DFT results

At the r²SCAN+rVV10 level, the band of the bend of OH bonded to Si (the highest in wavenumber of 3 such; one mode per cell) at the reacting site after the step O-H* + Hf(NEtMe)4 → O-Hf(NEtMe)3* + HNEtMe on OH-terminated amorphous SiO$_2$ (4.1 OH nm⁻²) (1.5 nm² surface cell) (remark: not checked against measurements; one small patch, and a learned potential made the glass; the product may have lower forms) shows an infrared intensity per cell for polarization perpendicular to the surface of 16 km/mol.
At the DFT-PBEsol level, the band of the rock of CH3 bonded to N (mixed with the rock of CH3 bonded to C; the higher in wavenumber of 2 such; 3 modes per cell) at the reacting site after the step Si-H* + Hf(NEtMe)4 → Si-Hf(NEtMe)3* + HNEtMe on hydrogen-terminated silicon (111) with one hydrogen atom on every surface atom (1.2 nm² surface cell) (remark: not checked against measurements; the product may have lower forms; rough, from few k-points) shows an absolute IR intensity A per cell (E ∥ surface, both directions summed) of 200 km/mol.